Computed values

crystal  symmetry  theory  result
(H3O)CdCl3  Pnma  r²SCAN+rVV10  elastic constant (C11) 19.3 GPa; elastic constant (C12) 9.8 GPa; elastic constant (C13) 10.4 GPa; elastic constant (C22) 37.4 GPa; elastic constant (C23) 13.5 GPa; elastic constant (C33) 22.1 GPa
In2La3Zn  P4/mmm  r²SCAN  elastic constant (C11) 68.4 GPa; elastic constant (C12) 36.6 GPa; elastic constant (C13) 41.9 GPa; elastic constant (C33) 66.2 GPa; elastic constant (C44) 38.9 GPa; elastic constant (C66) 34.1 GPa